Simulation summary

Formula  Symmetry  Case  Method  DOS near E_F (about ±0.4 eV) [states/eV per atom]
Ba3 O9 Sc1 Zr2  P-3m1, No. 164  -  r2SCAN meta-GGA  0.603
La4AsTe3  R-3m  neutral Te vacancy (site 2 of 2), 32-atom cell  DFT (PBEsol)  0.620